When TlSbF8 (P-1) is calculated with r2SCAN+rVV10, the density is 5.91 g/cm³, the energy above competing phases is 18 meV/atom and the cohesive energy is 3.51 eV/atom.
When kyanite-type Al2GeO5 is calculated with r2SCAN, the density is 4.43 g/cm³, the energy above competing phases is -7 meV/atom and the cohesive energy is 5.90 eV/atom.